{"compound": "amorphous InGaZnO4 of low density (5.53 g/cm³)", "system": "In atom (neighbours O at 2.06, 2.10, 2.13, 2.14 and 2.40 Å; nearest metal Ga at 3.22 Å), defect-free, quenched sample 6", "method": "r2SCAN ΔSCF", "remark": "not checked against measurements; a learned potential made the glass", "In 3d BE shift vs. mean In BE of the defect-free film [eV]": 0.06}
{"compound": "non-crystalline In-Ga oxide of metal composition In:Ga = 3:1", "system": "In atom (with a share of the trapped electrons; neighbours O at 2.11, 2.20, 2.24 and 2.31 Å; nearest metal In at 2.71 Å; 4.65 Å from the defect) at an O vacancy holding one H (charge -1; as H on metal; the missing O was bonded to 2 In and 2 Ga; nearest metals Ga at 2.0 Å, In at 2.2 Å, In at 2.4 Å, Ga at 2.5 Å and Ga at 3.3 Å)", "method": "LAK ΔSCF on r2SCAN geometries", "remark": "not checked against measurements; a learned potential made the glass; it may ionize in a larger cell; metals trap two of the electrons, and in HSE06 such forms are almost never as stable as charge +1; includes a lasting rearrangement of the glass; without the cell's charged background, about 0.2 eV higher per unit of positive charge", "In 3d BE shift vs. mean In BE of the defect-free film [eV]": -0.84}